DFT results

crystal, case, functional, r_Ru–H (new bond in product 1) [Å], MBO(Ru–H) for the new bond in the first product, Hirshfeld charge of Ru in the first product [e], newly formed Si–C bond distance in product 2 [Å], Mayer bond order between the newly bonded Si and C atoms in the second product, Hirshfeld charge of the silicon atom in the second product [e]
the gas-phase reaction Ru(EtCp)(dmpd) + SiH(NH2)3 → RuH(EtCp) + Si(NH2)3(CH(C(CH2)(CH3))2), "second reactant: a molecular model of a hydride on nitride; surface modeled: silicon nitride; dmpd: 2,4-dimethylpentadienyl", ωB97X-D3(BJ), 1.66, 0.91, 0.29, 1.90, 0.94, 0.45